Within a learned potential, on a structure that it relaxed and DFT didn't, TiNiAu (I4mm) (partner: Zn(0001)) is found to have a MLIP work of adhesion Wad with Zn(0001) (MLIP-relaxed structure, no DFT relaxation) of 2.65 J/m².